{"compound": "V11Fe", "space_group": "C2/m", "system": "neutral V vacancy (site 4 of 5), 24-atom cell", "method": "PBEsol", "density of states within about 0.4 eV of the Fermi level [states/eV per atom]": 1.379}
{"compound": "Zn2Zr3O(001) slab", "space_group": "P4132", "system": "5.4 Å thin film", "method": "HSE06", "remark": "doubtful: it includes the strain energy of another functional's geometry", "surface energy [J/m2]": 1.78}
{"compound": "Al3GaZn4La2", "space_group": "C222", "system": "substitutional Hf on the La site, on 1 of 6 sublattice sites", "method": "r2SCAN", "density of states within about 0.4 eV of the Fermi level [states/eV per atom]": 0.268}
{"compound": "VWNb2S8", "space_group": "Pmm2", "method": "PBEsol+DMFT", "largest lasting moment of a d shell in the paramagnet [μB]": 0.735, "largest instantaneous moment of a d shell [μB]": 1.897, "mass enhancement of the quasiparticles": 1.437}
{"compound": "YScPd2", "system": "(110) film, about 7 Å thick, with Pt for the outermost Pd", "method": "MS-B86bl", "density of states within about 0.2 eV of the Fermi level [states/eV per atom]": 0.638}
{"compound": "MoBi2O6", "space_group": "P42/mnm", "method": "LDA", "calculated widest gap near the Fermi level [eV]": 0.801, "calculated gap between filled and empty levels [eV]": 0.801, "experimental value": "MoBi2O6 (Pca21): optical gap = 2.66 eV (powder, microspheres, Tauc plot)"}
{"compound": "Cu5Co5Ru2", "space_group": "P3m1", "system": "substitutional Au on the Co site (site 5 of 5), dopant: Au, 20%", "method": "r2SCAN", "lattice constant a [Å]": 2.615, "lattice constant c [Å]": 25.11, "mean distance from the doped site to its 12 nearest neighbours [Å]": 2.704, "change in volume per atom [%]": 5.970}
{"compound": "Ca6Sc2N2Bi3Sb", "space_group": "C2", "method": "GAM", "volume [Å³/atom]": 26.4}
{"compound": "Ni6IrCa3B2", "space_group": "C2/m", "system": "substitutional Ga on the B site, on 1 of 6 sublattice sites", "method": "r2SCAN", "lattice constant a [Å]": 8.873, "lattice constant b [Å]": 5.121, "lattice constant c [Å]": 7.884, "mean distance from the doped site to its 6 nearest neighbours [Å]": 2.269, "change in volume per atom [%]": 2.558}
{"compound": "Ag3PSe4", "space_group": "Pmn21", "system": "substitutional Ir on the P site, on 1 of 4 sublattice sites", "method": "r2SCAN", "calculated widest gap near the Fermi level [eV]": 0.452, "calculated gap between filled and empty levels [eV]": 0.452}
{"compound": "SnTiS4(010) slab", "space_group": "P21/c", "system": "9.2 Å thin film", "method": "HISS", "ionization energy [eV]": 6.16}
{"compound": "BaMnP2S8", "space_group": "P-3", "method": "N12", "hole mass (harmonic mean over directions) [m_e]": 1.188, "largest spin moment on one atom [μB]": 2.627}
{"compound": "Ru3GeSi2", "space_group": "P4/mmm", "method": "r²SCAN+rVV10", "calculated band gap [eV]": 0.00}
{"compound": "MoBaO4(001) slab", "space_group": "P21/m", "system": "14.9 Å thin film", "method": "BLYP", "electron affinity [eV]": 0.94}
{"compound": "AlRu2LaO6(110) slab", "space_group": "Pmn21", "system": "8.9 Å thin film", "method": "PBEsol", "electron affinity [eV]": 3.90}
{"compound": "WRb2F4Cl2(010) slab", "space_group": "C2/m", "system": "9.2 Å thin film", "method": "HSE06", "calculated smallest direct gap [eV]": 0.273}
{"compound": "Ni3CoRu2(11-20) slab", "space_group": "P3m1", "system": "3.9 Å thin film", "method": "r2SCAN", "density of states within about 0.2 eV of the Fermi level [states/eV per atom]": 1.061, "spin polarisation near the Fermi level [%]": -34.98, "largest spin moment on one atom [μB]": 2.079}
{"compound": "Mg4Ag3Sn", "space_group": "R-3m", "system": "neutral Ag-on-Mg antisite (next to 7 Ag, 6 Mg and 1 Sn), 32-atom cell", "method": "LDA", "density of states within about 0.4 eV of the Fermi level [states/eV per atom]": 0.273}
{"compound": "OsCdF6", "space_group": "R-3", "system": "neutral F-site vacancy, 32-atom supercell, elemental reference states", "method": "r2SCAN", "remark": "doubtful: the cells may differ in a second way, such as a distortion that only some of them made, so their differences needn't come from the stated change", "formation energy [eV]": 3.68}
{"compound": "Mn2BrI5", "space_group": "Amm2", "method": "rev-vdW-DF2", "volume [Å³/atom]": 32.6}
{"compound": "Ta2FeO6", "space_group": "C2/m", "method": "HSE06", "remark": "doubtful", "calculated widest gap near the Fermi level [eV]": 3.094}
{"compound": "Ag3Sc3TeSe5", "space_group": "P31m", "method": "SCAN+rVV10", "energy of mixing from ScAgTe2 and ScAgSe2 in the P-3m1 structure [meV/atom]": 4.371}
{"compound": "ZnMg2N2", "space_group": "C2/m", "system": "neutral Cu at an interstitial site, periodic cell with 40 atoms", "method": "HSE06", "calculated widest gap near the Fermi level [eV]": 1.113, "calculated gap between filled and empty levels [eV]": 0.000}
{"compound": "Ag2SiTe3(010) slab", "space_group": "P21/c", "system": "10.9 Å thin film", "method": "HSE06", "ionization energy [eV]": 5.44}
{"compound": "Sn4Cu3MgCa2", "space_group": "C222", "system": "substitutional Ni on the Cu site (8-fold site), on 1 of 9 sublattice sites", "method": "HISS", "density of states within about 0.4 eV of the Fermi level [states/eV per atom]": 0.312}
{"compound": "AuMgSr(010) slab", "space_group": "Pnma", "system": "4.5 Å thin film", "method": "BEEF-vdW", "density of states within about 0.2 eV of the Fermi level [states/eV per atom]": 0.713}
{"compound": "AuSc4Se3(110) slab", "space_group": "P2/c", "system": "9.8 Å thin film", "method": "PBEsol", "density of states within about 0.2 eV of the Fermi level [states/eV per atom]": 0.792}
{"compound": "GaPtZr4", "space_group": "I422", "system": "substitutional Ta on the Zr site, on 1 of 16 sublattice sites", "method": "BEEF-vdW", "substitution energy [eV]": 0.68}
{"compound": "Ir6Hf3ScY2", "space_group": "Immm", "method": "LDA", "density of states within about 0.4 eV of the Fermi level [states/eV per atom]": 0.647}
{"compound": "HfVS2Se2", "space_group": "Pm", "method": "HSE06+D3(BJ)", "remark": "doubtful: it includes the strain energy of another functional's geometry", "formation energy [eV/atom]": -1.28}
{"compound": "Mg8SiSn3(111) slab", "space_group": "Pm-3m", "system": "7.7 Å thin film", "method": "GW (G0W0 from r²SCAN)", "calculated smallest direct gap [eV]": 1.105}
{"compound": "ZrCoSiGe", "space_group": "R3m", "system": "As substituting for Si, 25% As", "method": "r²SCAN+SOC", "density of states within about 0.4 eV of the Fermi level [states/eV per atom]": 0.492}